Simulation summary

Within harmonic transition-state theory on optB88-vdW//rev-vdW-DF2, the elementary step *N2H4 → 2 *NH2 on Mo(321) in the presence of 3.0 preadsorbed (CH3)3CN species per nm² (periodic surface cell of 1.67 square nanometres) (remark: the same calculation in rev-vdW-DF2 missed its lab check on clean surfaces' barriers; the layer has a lower arrangement that the search missed; the layer rearranges into a higher form than its reference, and a lower one may exist; the search may have missed a lower arrangement of the layer; any barrier to entering the layer is left out) is found to have a log10 of the reaction probability per collision from the gas (300 °C, if the layer doesn't block it) of 0.0.
the reaction H2O* → OH* + H* on Ru(10-15) precovered with 1.8 (Cp) per nm² (1.69 nm² cell) was studied in harmonic transition-state theory on r2SCAN+rVV10//rev-vdW-DF2 (remark: the same calculation in rev-vdW-DF2 missed its lab check on clean surfaces' barriers; any barrier to entering the layer is left out), where its log10 of the reaction probability per collision from the gas (300 °C, if the layer doesn't block it) equals -0.8.